Computed values

Within transition-state theory on optB88-vdW//r²SCAN+rVV10, the reaction O-H* + Ru(C6H6)(chd) → O-Ru(C6H6)(chd·H)* (Ru(C6H6)(chd) = (benzene)(1,3-cyclohexadiene)ruthenium) on amorphous SiO2 with 4.1 OH/nm² (1.45 nm² periodic slab, gas held at 10 Pa) (remark: r2SCAN+rVV10 missed its lab check on sticking probabilities; a lower path may exist; one patch of a glass that a learned potential made; the slab has a lower form) is found to have an Arrhenius activation energy of the reaction from the adsorbed state at 250 °C of 0.64 eV, a decadic logarithm of the rate coefficient in s⁻¹ for reaction out of the adsorbed state at 250 °C of 6.4, a log10 of the back-reaction rate constant in s⁻¹ at 250 °C of 4.0 and a log10 of the forward turnover frequency in s⁻¹ at 250 °C, neglecting the reverse reaction of 3.6.